DFT results

* YIn3O6 (space group Pc): r²SCAN In₂O₃–Y₂O₃ mixing energy (Pbcn endmembers as reference) 7.743 meV/atom
* Y₃InO₆ (space group Pc): r²SCAN In₂O₃–Y₂O₃ mixing energy (Pbcn endmembers as reference) 9.949 meV/atom